DFT results

ThBiSe (space group P4/nmm), Y substituting for Th, 1 in 8 by PET-MAD-S 1.6 (machine-learned potential) -> substitution energy E_sub -0.50 eV